Computed values

CdSc2S4 [Fd-3m] | DFT (r2SCAN) | CBM effective mass 0.33 m_e
C11H10N2O [Cc] | r²SCAN+rVV10 | CBM effective mass 14.00 m_e